DFT results

Experiment gives TiSi (Pnma) a formation enthalpy of -164.6 kJ/mol, or -0.853 eV/atom (298 K). B27 TiSi was studied in GGA-PBE (remark: doubtful: it includes the strain energy of another functional's geometry), where its heat of formation equals -0.78 eV per atom.
Al4 Co1 Cu2 Ni1 (P4/mmm) (superlattice, 1/1 stacking) was studied in PW91 (remark: doubtful: it includes the strain energy of another functional's geometry), where its heat of formation equals -0.43 eV per atom.
Within EAM (force field), Ag4 Pt1 (R-3m) is found to have a cell volume per atom of 16.3 A^3/atom.
Ge1 Pb1 Si1 Sn1 (Pm) (superlattice, 2/2 stacking) was studied in LDA, where its average DOS within approximately ±0.4 eV of the Fermi level equals 0.177 states/eV per atom.
Al3PAsSb (Cm) was studied in GGA-PBEsol, where its average distance between Al and its 4 nearest neighbours equals 2.501 Å.
Within GGA-PBEsol, C1 Hf1 N1 Zr1 (P3m1) (superlattice, 2/2 stacking) is found to have a heat of formation of -1.33 eV per atom.
Fe2 Ni1 Pt1 (P4/mmm) was studied in WC, where its calculated Eg equals 0.00 eV.
An atomically thin sheet of Ga1 Se1 (180°-twisted bilayer, Se-on-Se stacking) was studied in PBE+D3(BJ), where its conduction band minimum below the vacuum level equals 3.90 eV.
Ir1 Ni1 Y1 (Imma) (superlattice, 1/1 stacking) was studied in GGA-PBEsol, where its calculated density equals 11.69 g/cc, its average nearest-neighbour interatomic distance equals 2.684 Å, its lattice parameter along the a axis equals 5.013 Å, its lattice constant b equals 5.319 Å, its lattice constant c equals 7.239 Å and its average distance between Ir and its 6 nearest neighbours equals 2.601 Å.
S2 Se2 Ta1 W1 (Pm) was studied in r2SCAN+D3(BJ), where its average DOS within approximately ±0.4 eV of the Fermi level equals 0.382 states/eV per atom.
Experiment gives Pb1 S2 Sn1 (Pnma) an optical gap of 1.05 eV. Within LDA, Pb1 S2 Sn1 (Pmn21) (superlattice, 2/2 stacking) is found to have a calculated Eg of 0.90 eV.
Within GGA-PBEsol, Mg2CdAs2 (P-4m2) is found to have a lattice parameter along the a axis of 3.904 Å, a lattice constant c of 6.985 Å, a calculated density of 4.849 g/cc, an average nearest-neighbour interatomic distance of 2.687 Å and an average distance between As and its 7 nearest neighbours of 2.766 Å.
HgZnTeSe (R3m) was studied in SevenNet-l3i5 (machine-learned potential), where its elastic constant C44 equals 12.72 GPa and its max. Γ phonon freq. (computed cell) equals 161.3 cm^-1.
A sheet of Bi2Se2Te was studied in r2SCAN+D3(BJ), where its lattice parameter along the a axis equals 4.218 Å, its average nearest-neighbour interatomic distance equals 2.939 Å and its thickness between the outermost atoms equals 7.278 Å.
Within vdW-DF-cx, Al1 B1 In2 N4 (P3m1) (superlattice, 1/1 stacking) is found to have a heat of formation of -0.29 eV per atom.
Within PBE+D3(BJ), an atomically thin sheet of Sb2 Te3 (bilayer, 0° twist, Te atop Sb) is found to have a conduction band minimum below the vacuum level of 4.17 eV.